Formula & Space group & Method & Volume per atom [A^3/atom] \\
\hline
AcTeBr & Pmmn, no. 59 & r²SCAN & 43.9 \\